First-principles data

* γ2-Mn5Al8 (R3m): r2SCAN+DMFT at 600 K with a fixed double counting daylight transmittance of a 10 nm film of the metal from dynamical mean-field theory 18 %, ∫σ_DMFT(ω)dω/∫σ_band(ω)dω for ħω below 0.5 eV 112 %, α_DMFT(λ = 5000 nm) 17.6 per μm, DMFT-calculated reflectivity R at λ = 5000 nm 76 %, solar-weighted absorptance of a smooth, flat surface from dynamical mean-field theory 43.3 %